First-principles data

Compound  Space group  Functional  Thermal-conductivity-weighted median phonon mean free path at room temperature from r2SCAN BTE calculations [nm]  Relative weight of four-phonon processes in the scattering of heat-conducting phonons at room temperature (r2SCAN Boltzmann transport) [%]
Cu3AsSe2S2  Pmn21  r2SCAN meta-GGA  76.4  10.3